Computed values

TlFeBO6N (space group R3, rhombohedral) / r2SCAN+U+rVV10 / density: 4.72 g/cc / E_compound − E_competing phases: 106 meV/atom